Task: estimate the CCSD(T)//PBE0-D3(BJ) result for the gas-phase reaction BMe2(NEtMe) → BMe2(NHMe) + C2H4 (remark: not checked against measurements).
Answer: ΔH‡ (298 K), one step 343.6 kJ mol⁻¹

Task: estimate the optB88-vdW//rev-vdW-DF2 result for IrF6_ads + BH2_ads → IrF5_ads + BH2F_ads over Ir(211) (remark: the same calculation in rev-vdW-DF2 missed its lab check; DFT didn't follow the whole path; further bonds break past the saddle).
Answer: ETS − EIS, with the reactants adsorbed separately as the initial state 0.40 eV

Q: What does transition-state theory on rev-vdW-DF2//r2SCAN+rVV10 give for the reaction Ru(tmm)(CO)3 → C7H5O3Ru* + H* (by C-H scission; Ru(tmm)(CO)3 = tricarbonyl(trimethylenemethane)ruthenium) at a full inhibitor layer of aniline (bound by aniline → C6H6N* + ½ H2; 2.0 per nm²), less one molecule per cell, on bare (110) face of tungsten (10 Pa gas pressure, 1.48 nm² cell) (remark: not checked against measurements; with estimated vibrations)?
A: The Ea(from adsorbed state, 250 °C) in the Arrhenius rate law is 0.34 eV, the log10 of the forward rate constant from the adsorbed state (s⁻¹) at 250 °C is 9.8, the common logarithm of the rate coefficient for the reverse process (per second) at 250 °C is 4.2 and the log10 γ (γ = reaction probability per collision) at 250 °C is 0.0.

Q: What does harmonic transition-state theory on rev-vdW-DF2 give for CH3N* dissociation to CH3* and N* on β-Mo2N(001) (Mo/N termination) (remark: this method missed its lab check on barriers)?
A: The log10(kf/s⁻¹) at 200 °C is 2.3, the log10(kf/s⁻¹) at 300 °C is 4.1, the log10(kf/s⁻¹) at 400 °C is 5.4 and the log10 of the reverse reaction rate per site in s⁻¹ at unit coverages and 300 °C is 0.7.

Task: estimate the r²SCAN result for an H atom (neighbours In at 1.72 Å (which has 4 O), In at 2.12 Å (3 O); nearest O at 2.83 and 3.07 Å) at an O vacancy holding one H (charge -1; as H on metal; the missing O was bonded to 2 In and 1 Zn; nearest metals In at 1.9 Å, Zn at 2.2 Å, In at 2.2 Å, Ga at 3.3 Å and Ga at 3.6 Å) in amorphous InGaZnO4 (remark: such values missed their lab check, which had only other elements; a learned potential made the glass; it may ionize in a larger cell; metals trap two of the electrons, and in HSE06 such forms are almost never as stable as charge +1; includes a lasting rearrangement of the glass).
Answer: ²H quadrupolar coupling constant (C_Q) 0.078 MHz and quadrupolar asymmetry parameter ηQ 0.05

Q: What does HSE06 ΔSCF give for a Si atom (bonded to 1 O at 1.68 Å and 2 Si at 2.37 to 2.41 Å; 1.4 Å from the defect's centre; 0.6 Å into the Si0.75Ge0.25 from the interface) at an O vacancy (charge 0; 0.2 Å into the Si0.75Ge0.25 from the interface) in a stack of SiO2 on Si0.75Ge0.25(001) strained to Si (remark: atoms' shifts narrowly missed their lab check; one small model of the interface; the alloy is an ordered stand-in; the frozen core made Si's shifts 12% too large in test molecules)?
A: The ΔEB(Si 2p) with respect to the mean EB inside the Si0.75Ge0.25 without the defect is 1.38 eV.

Q: What does r2SCAN-D4//ωB97X-D3(BJ) give for the gas-phase reaction MoOCl4 + Si(OH)(OSiH3)3 → MoO(OSi(OSiH3)3)Cl3 + HCl (second reactant: a molecular model of a lone silanol; surface modeled: silica) (remark: not checked against measurements)?
A: The enthalpic barrier at 298 K from infinitely separated reactants along the singlet reaction path is -2.0 kJ mol⁻¹.

Q: What does RPBE give for the Si self-interstitial (Si_{i}) in tetragonal Pt2 Si1 (No. 139) (remark: the same calculation in r2SCAN missed its lab check on diffusion in compounds)?
A: The activation energy for migration within the ab plane is 1.06 eV and the basal-plane diffusion activation energy Q, E_f + Em, stoichiometric composition at 300 °C is 3.82 eV.

Task: estimate the DD-r2SCAN result for a substitutional Ca impurity at the Si site (CaSi) in 4H-SiC (k configuration on the Si sublattice, M(q = +1) = 1 μ_B, M(q = 0) = 2 μ_B) (remark: the spin is unsure; may be a broken-symmetry spin state; such barriers missed their lab check, and real ones can be far lower).
Answer: hole capture barrier from Marcus theory (initial charge state 0) 0.10 eV

Q: What does rev-vdW-DF2//r2SCAN+rVV10 give for an inhibitor layer of 1,2,4-triazole (bound by triazole + OH* → C2H2N3* + H2O) on amorphous SiO2 with 4.1 OH per 100 Å² of surface (simulation cell cross-section 1.45 nm²) (remark: r2SCAN+rVV10 missed its lab check on layers' densities and losses; one patch of a glass that a learned potential made; the full layer is unfavourable at 200 °C and 100 Pa; the slab has a lower form; this layer may not form)?
A: The differential adsorption reaction energy per molecule, 2.8 → 3.4 molecules/nm² (negative = exothermic) is 0.73 eV and the differential adsorption reaction energy per molecule, 3.4 → 4.1 molecules/nm² (negative = exothermic) is 1.52 eV.

Q: What does r2SCAN+rVV10 give for a shorted capacitor of wurtzite AlN (0001) between Pt(111) electrodes (10 cation planes thick, fcc Pt strained to fit the film, abrupt single-domain model, planes counted from the interface that the polarization points away from) (remark: not checked against measurements; an electrode reconstructed)?
A: The LDOS at EF (cation plane 1) is 0.0067 per eV per cation, the LDOS at EF (cation plane 2) is 0.0012 per eV per cation, the LDOS at EF (cation plane 3) is 0.00013 per eV per cation, the LDOS at EF (cation plane 4) is 1.4e-05 per eV per cation, the LDOS at EF (cation plane 5) is 4.9e-06 per eV per cation and the LDOS at EF (cation plane 6) is 1.7e-05 per eV per cation.

Q: What does a collision-limit estimate on CCSD(T)//PBE0-D3(BJ) give for the gas-phase reaction NbO(NMe2)3 → NbO(NMe2)2 + NMe2 (remark: not checked against measurements)?
A: The common logarithm of an upper bound on the high-pressure-limit rate constant in s⁻¹ at 200 °C is -18.8, the common logarithm of an upper bound on the high-pressure-limit rate constant in s⁻¹ at 300 °C is -12.0 and the common logarithm of an upper bound on the high-pressure-limit rate constant in s⁻¹ at 400 °C is -7.3.

Task: estimate the HSE06 (partly with r2SCAN force constants) + T-matrix and Boltzmann transport result for a vacant O lattice site in m-HfO2 (threefold O site, neutral, 1e20 defects/cm³, axes a < b < c) (remark: the same calculation in r2SCAN missed its lab check; the host's anharmonic force constants fit less well than usual; a lower structure may have been missed; this charge state may not be the stable one).
Answer: κph (∥ a, 300 K) 12.0 W m-1 K-1, lattice contribution to the thermal conductivity along [010] at 300 K 12.4 W m-1 K-1 and κ_lat normal to the ab plane at 300 K 10.2 W m-1 K-1

Task: estimate the harmonic transition-state theory on RPBE//rev-vdW-DF2 result for the reaction CNH* → NH* + C* on Mo(321).
Answer: log10(kf/s⁻¹) at 200 °C 4.1, log10(kf/s⁻¹) at 300 °C 5.7, log10(kf/s⁻¹) at 400 °C 6.8 and log10 of the reverse reaction rate per site in s⁻¹ at unit coverages and 300 °C -1.0

Task: estimate the ωB97M-V//ωB97X-D3(BJ) result for gaseous WCl (name: tungsten monochloride).
Answer: W 6s character of the added electron's orbital in the geometry-optimised anion 81 %, W 5d character of the added electron's orbital in the geometry-optimised anion 4 %, excess-electron MO fraction outside the free atoms' occupied AO shells (optimized anion) 12 % and excess-electron orbital RMS radius (optimised anion) 2.3 Å

Task: estimate the DD-r2SCAN result for a defect pair of a substitutional Ge atom and a single vacancy (GeSi–VSi) in diamond cubic Si (most favourable atomic arrangement for each defect charge) (remark: the spin is unsure).
Answer: P_min (q = 0), lowest principal value of the elastic dipole tensor Pij (P > 0 for expansion) -18.2 eV, middle principal value of the elastic dipole tensor Pij at q = 0 (positive = expands the crystal) -17.8 eV and elastic dipole tensor, max. principal value (q = 0, > 0 for expansion) 1.9 eV